Computed values

DFT (PBE) predicts that a Sn<sub>3</sub>Th<sub>5</sub>(110) slab (I4/mcm, no. 140) has a surface energy of 1.06 J/m². r2SCAN+rVV10 predicts that the (110) surface of K3ScAs2 (Ibam) has a surface energy of 0.42 J/m².